Computed values

Calculations on gold substituting for aluminum (AuAl) in rhombohedral perovskite lanthanum aluminum oxide with HSE06 (remark: this charge state isn't settled) yield a distance from the Au atom to its nearest neighbour, O (charge -2) of 1.96 Å and a displacement of the Au atom from the lattice site (charge -2) of 0.86 Å.
Calculations on a Si dangling bond (backed by two Si and one O) near the interface of HfO2/nitrided SiO2 on Si(001) (0.4 Å into the Si from interface 1, the upper (001) face of Si against SiO2) with r2SCAN (remark: one site in one model; one charge is only metastable; the same calculation in HSE06 failed its lab check) yield a transition level above valence band of Si (0/-1) of 0.85 eV.
With r2SCAN, we obtain for zinc substituting for aluminum (ZnAl) in B3 aluminum arsenide (net charge -1 e) a distance from Zn to As (the 4 nearest As) of 2.45 Å and a stretching force constant between Zn and As (the 4 nearest As) of 4.3 eV/Å².
With r²SCAN with a full core hole, we obtain for an O atom (neighbours In at 2.09 Å (which has 5 O), In at 2.11 Å (5 O), In at 2.15 Å (5 O); 1.93 Å from the defect) at an O vacancy (charge +2; the missing O was bonded to 4 In; nearest metals In at 2.1 Å, In at 2.4 Å, In at 2.5 Å, In at 2.6 Å and Zn at 3.7 Å) in amorphous indium gallium zinc oxide with an atomic ratio of In:Ga:Zn = 5:1:3 (broadening of 1 eV, energy axis shifted so the ZnO peak matches experiment) (remark: not checked against measurements; a learned potential made the glass) a peak cross-section of the O K-edge absorption (1st of 3 peaks) of 0.94 Mb, a peak cross-section of the O K-edge absorption (2nd of 3 peaks) of 0.68 Mb and a peak cross-section of the O K-edge absorption (3rd of 3 peaks) of 0.51 Mb.
Calculations on gaseous AlMe3(NHMe2)⁺ (doublet, cation of: (dimethylamine)trimethylaluminium) with ωB97X-D3(BJ) yield a shortest Al-C distance (center to ligand) of 1.937 Å, a longest Al-C distance (center to ligand) of 2.351 Å, a Al-N distance of 1.989 Å, a smallest C-Al-C angle of 98 degrees, a largest C-Al-C angle of 134 degrees and a smallest C-Al-N angle of 101 degrees.
With HSE06, we obtain for a ruthenium interstitial (Ru_i) in α-aluminium oxide (spin-polarized, total moment 1 μB at charge state +1 and 2 μB at charge state 0) (remark: the spin is unsure; such values missed their lab check) an emission width at 0 K (hole capture at charge 0) of 0.75 eV.
Calculations on gaseous TeO(OH) (name: hydroxooxotellurium) with PBE0-D3(BJ)//ωB97X-D3(BJ) (remark: not checked against measurements) yield a vertical ionization energy of 8.91 eV, an adiabatic ionization energy of 8.82 eV, a vertical electron affinity of 1.32 eV, an adiabatic electron affinity of 1.58 eV and an anion vertical detachment energy of 1.71 eV.
Calculations on diffusion of the Co vacancy along the Σ5 (310)[001] symmetric tilt grain boundary in fluorite CoSi2 with PBEsol (remark: not checked against measurements) yield a segregation energy from the same defect in bulk CoSi2 (negative if bound) of -1.02 eV.